Calculated properties

r2SCAN on r2SCAN+rVV10 geometries predicts that a C atom (bonded to 2 O and C, and to O of the surface) of intact adsorbed acetic acid on bare m-HfO2(-111) surface (at a coverage of 0.76/nm²) (remark: at best metastable, as a reacted form is lower) has a net Bader charge of the carbon atom in the ground state of 1.56 e, a final-state Bader charge of C, including the core-hole charge of 0.43 e and an adsorbate Bader electron gain in the core-hole state (overstates charge transfer) of 0.71.
DD-PBE0 on HSE06 geometries gives Zr on Si's site next to interstitial H in alpha-quartz SiO2 [P3221] (charge 0, spin 1/2, about C1 symmetry, nucleus: Zr with 4 O at 1.93 to 2.19 Å, part of the defect and with the most spin) (remark: hardly checked against measurements for such a metal; this charge is never the stable one; the orbital term is left out, and may be large; the isotropic part lacks core polarization) an axial hyperfine parameter b of ⁹¹Zr (defined by A∥ = a + 2b) of -11.6 MHz.
optB88-vdW//r2SCAN+rVV10 gives the reaction O-H* + Hf(NMe2)4 → O-Hf(NMe2)3* + HNMe2 (Hf(NMe2)4 = tetrakis(dimethylamido)hafnium) at a full inhibitor layer of aniline (bound by aniline + OH* → C6H6N* + H2O; 4.3 per nm²), less one molecule per cell, on amorphous InGaZnO4 with 6.9 OH/nm² (simulation cell cross-section 1.16 nm²) (remark: not checked against measurements; one patch of a glass that a learned potential made; the slab has a lower form) an energy of the transition state with respect to the separated reactants of -0.26 eV, an energy barrier with respect to the adsorbed state of 0.91 eV, an increase in TS energy caused by the inhibitor, relative to the uninhibited surface, each at its best site of 1.74 eV, an energy of the adsorbed products relative to the separated reactants of -0.99 eV and a net reaction energy with reactants and products at infinite separation of -0.97 eV.
harmonic transition-state theory on RPBE//rev-vdW-DF2 predicts that the reaction Mo(PhEt)2* → Mo(cyclo[C(CHCH3)CHCHCHCHCH])(PhEt)* + H* on Mo(110) precovered with 9.1 NH per nm² (1.75 nm² cell, PhEt: ethylbenzene) (remark: the layer rearranges into a higher form than its reference, and a lower one may exist; any barrier to entering the layer is left out; may be too fast, as any rise to the separated fragments isn't counted) has a log10 of the probability of reaction per impinging gas molecule at 300 °C, provided the layer does not block it of -28.3.
optB88-vdW//r2SCAN+rVV10 predicts that the reaction HfCp(NMe2)3 → C11H22HfN3* + H* (by C-H scission; HfCp(NMe2)3 = (cyclopentadienyl)tris(dimethylamido)hafnium) at a full inhibitor layer of HCOOH (bound by HCOOH → CHO2* + ½ H2; 6.7 per nm²) on bare Cu(111) (1.48 nm² cell) (remark: not checked against measurements; the inhibitors move aside, over an unknown barrier) has an energy of the adsorbed products relative to the separated reactants of -1.15 eV.
transition-state theory on rev-vdW-DF2//r2SCAN+rVV10 gives the reaction Hf(MeCp)2Me(OMe) → Hf(MeCp)2(OMe)* + Me* (Hf(MeCp)2Me(OMe) = methoxo(methyl)bis(methylcyclopentadienyl)hafnium) at a full inhibitor layer of bis(dimethylamino)dimethylsilane (bound by SiMe2(NMe2)2 → SiC4H12N* + C2H6N*; 1.3 per nm²) on pristine W(110) (surface cell area 1.48 nm², p = 10 Pa) (remark: not checked against measurements; an unconfirmed saddle; the inhibitors move aside, over an unknown barrier; with estimated vibrations) a common logarithm of the forward reaction rate coefficient (per second, from the adsorbed state) at 250 °C of -10.1.
r2SCAN on r2SCAN+rVV10 geometries gives a C atom (bonded to 3 H and C) of intact adsorbed EtOH on Ru(0001)-p(2×2)-O (θ = 1/4, hcp sites) (at a coverage of 0.99/nm²) (remark: the hole is probably overscreened in this small cell) a final-state Bader charge of C, including the core-hole charge of -1.12 e and an adsorbate Bader electron gain in the core-hole state (overstates charge transfer) of 0.23.
r2SCAN ΔSCF on HSE06 geometries gives an N atom (bonded to 2 Si at 1.60 to 1.62 Å with an angle of 144°; 2.8 Å from the defect's centre; 3.5 Å into the amorphous Si3N4 from the interface at the Ga face (0001) of GaN) at an N vacancy (charge -1; 5.1 Å into the amorphous Si3N4 from the interface at the Ga face (0001) of GaN) in a stack of polar-oriented GaN with Si3N4 overlayers (remark: atoms' shifts narrowly missed their lab check; one small model of the interface; includes a wider rearrangement of the stack) a N 1s BE shift vs. the same atom without the defect of -2.62 eV.
HSE06 on r2SCAN geometries predicts that a Zn atom (bonded to 4 O at 1.92 to 2.15 Å) in amorphous oxide with a metal composition of In:Ga:Zn = 1:1:2 (pristine structure from quench run 5) (remark: such values missed their lab check; a learned potential made the glass) has a ⁶⁷Zn NQCC (C_Q) of -24.1 MHz.
transition-state theory on optB88-vdW//r2SCAN+rVV10 predicts that the reaction N-H* + Ru(EtCp)2 → N-Ru(EtCp)* + EtCpH (Ru(EtCp)2 = bis(ethylcyclopentadienyl)ruthenium) at a full inhibitor layer of acetic acid (bound by AcOH + NH2* → C2H3O2* + NH3; 4.3 per nm²) on a-Si3N4 with an areal density of 4.3 per nm² for NH2 and 4.3 per nm² for NH (surface cell area 1.16 nm², p = 10 Pa) (remark: not checked against measurements; a spectator ligand has slipped on or left its metal; its edge-sharing tetrahedra may be unusually reactive; one patch of a glass that a learned potential made; the slab has a lower form; with estimated vibrations) has a lg(r_net / s⁻¹) per site, competing pathways excluded, T = 150 °C of -22.7, a lg(r_net / s⁻¹) per site, competing pathways excluded, T = 250 °C of -18.7 and a lg(r_net / s⁻¹) per site, competing pathways excluded, T = 350 °C of -15.9.